Simulation summary

With DFT-PBE, we obtain for Ga3NPAs (P3m1) (-2.4% biaxial strain in the (11-20) plane) an out-of-plane strain ε_⊥ for the (11-20) orientation of 1.919 %.
With PET-OMat-S+D3(BJ) (machine-learned potential), we obtain for a nanosheet of ScSbSe2Te (biaxial strain ε_∥ = +0.5%) a minimum optical phonon frequency ω_min at the Γ point (imaginary modes negative) of 51.05 cm^-1.